Simulation summary

| crystal | system | theory | remark | polarization reversal barrier [meV per formula unit] |
|---|---|---|---|---|
| wurtzite Ga0.75Sc0.25N alloyed with Gd at 2.08% of the cation sites | stress-free, one quasi-random Ga35Sc12GdN48 cell, lowest unconstrained path found for polarization reversal in 48 formula units | r2SCAN+rVV10 | not checked against measurements | 93.6 |